Calculated properties

ordered Hf<sub>0.5</sub>Zr<sub>0.375</sub>Ti<sub>0.125</sub> [#31], Na incorporated on the Zr sublattice (site 1 of 2), 1-in-12 replacement / GGA-PBEsol / mean density of states in a window of roughly ±0.4 eV centred on E<sub>F</sub> 1.062 states/eV per atom
GaAl7P8 [P-42m], Si substituting for Al (site 2 of 4), 1 in 14 / r²SCAN+D3(BJ)-ATM / calculated max. energy gap near E<sub>F</sub> 1.679 eV / calculated highest occupied to lowest unoccupied eigenvalue gap 0.000 eV
(11-20)-oriented YScAl<sub>2</sub>N<sub>4</sub> surface [#160], 7.8 Å thick / vdW-DF3-opt1 (remark: doubtful: it includes the strain energy of another functional's geometry) / E<sub>surf</sub> 2.44 J/m2
Cr2PdTe6, neutral Te vacancy in a sheet, 36-atom cell, from the pure elements / r²SCAN+rVV10 (remark: doubtful: it includes the strain energy of another functional's geometry) / E<sub>form</sub> 1.45 eV
ferric vanadate [#119], F incorporated on the O sublattice, 1-in-16 replacement / HSE / calculated max. energy gap near E<sub>F</sub> 2.080 eV / calculated highest occupied to lowest unoccupied eigenvalue gap 0.484 eV / total spin magnetic moment of the cell 1 μ_B / largest local spin magnetic moment μ<sub>spin</sub> 4.107 μ_B; vs experiment: undoped FeVO4 (P-1): optical gap = 2.1 eV
digallium pentatelluride [#87], Pb incorporated on the Ga sublattice, 1-in-16 replacement / GGA-PBEsol / ΔE<sub>sub</sub> 0.99 eV
Ca<sub>2</sub>ZnNAs [#123], P incorporated on the As sublattice, with 12.5% phosphorus / HSE / mean density of states in a window of roughly ±0.4 eV centred on E<sub>F</sub> 0.055 states/eV per atom
(101)-oriented ordered SrMg<sub>0.8</sub>Zn<sub>0.2</sub> surface [#123], 8.0 Å thick / GGA-PBEsol / mean nearest-neighbour (NN) spacing 3.252 Å / slab thickness between the outermost nuclei 7.473 Å / minimum interatomic distance 2.559 Å